Computed values

Crystal, Space group, Functional, Remark, Mixing enthalpy with respect to F-43m InP and F-43m AlP [meV per atom]
cubic aluminum indium phosphide (Al3InP4), P-43m, RPBE, doubtful: it includes the strain energy of another functional's geometry, 14.31